Simulation summary

optB88-vdW gives the (110) surface of Sr4RhAg (C2/c) (14.3 Å film) a calculated band gap of 0.0 eV.
HSE06 gives the (100) surface of Ca2Al3 (Fdd2) (10.1 Å film) a density of states within about 0.2 eV of the Fermi level of 0.526 states/eV per atom.
PET-OMat-S+D3(BJ) (machine-learned potential) predicts that Sb substituting for Ti in Ruddlesden–Popper Sr3Ti2O7 (I4/mmm) (1 in 8) has a substitution energy of 5.3 eV.
r2SCAN predicts that a substitutional Te impurity at the Cl site in orthorhombic KO2Cl (No. 63) (1 in every 8 substituted) has a net spin moment of the cell of 1 μB.
HSE06 gives a substitutional P impurity at the As site (site 1 of 6) in trigonal InGaAl4As6 (No. 156) (1 in every 24 substituted) a calculated widest gap near the Fermi level of 1.384 eV and a calculated gap between filled and empty levels of 1.384 eV.
r2SCAN gives the (110) tetragonal TaNbW2 surface (No. 123) (9.1 Å slab) a density of states within about 0.2 eV of the Fermi level of 0.801 states/eV per atom.
SevenNet-0 (machine-learned potential) gives the (110) tetragonal V4CrMn3 surface (No. 123) (6.0 Å slab) a surface energy of 3.0 J/m2.
HSE06 predicts that a neutral vacancy on the Ta sublattice (site 2 of 3) in monoclinic HfTa5W6 (No. 12) (24 atoms per supercell) has a density of states within about 0.4 eV of the Fermi level of 0.768 states/eV per atom.
PET-MAD-S 1.6 (machine-learned potential) predicts that monoclinic Be2Cu4SnGeS8 (No. 5) has a transverse speed of sound in a polycrystal of 2.933 km/s and an elastic Debye temperature of 373.8 K.
r2SCAN gives a substitutional Hf impurity at the Ca site (site 2 of 3) in breyite (CaSiO3) (1 in every 6 substituted) (remark: doubtful: the result may have an error that comes from the set-up or the analysis) a mean distance from the doped site to its 8 nearest neighbours of 2.507 Å.
r2SCAN predicts that orthorhombic LuCuPbSe3 (No. 63) has a calculated band gap of 1.3 eV.
PBEsol predicts that orthorhombic Y2Co5Ni5 (No. 47) has a lattice constant a of 3.942 Å, a lattice constant b of 4.741 Å and a lattice constant c of 8.407 Å.